Computed values

We ran r²SCAN on the Cl interstitial in Pd4Ge (space group P-1) (remark: with one Pd atom pushed out of its site, with the framework broken) and found that its binding energy of a single interstitial Cl atom is -1.75 eV.
When the Cl interstitial in V3SiC2 (space group P6_3/mmc) is calculated with r²SCAN, the binding energy of a single interstitial Cl atom is -3.55 eV, the volume occupied by a single inserted Cl atom is 21.9 Å3 and the change in total magnetic moment of the cell on adding one Cl atom is 5.36 Bohr magnetons.
We ran r²SCAN on the Cl interstitial in CoNi7Si8 (space group P-1) (remark: with the framework broken) and found that its binding energy of a single interstitial Cl atom is -4.68 eV.
We ran r²SCAN on the Cl interstitial in ScWN3 (space group R3c) (remark: may include the filling of a band, with the framework broken) and found that its binding energy of a single interstitial Cl atom is -2.69 eV.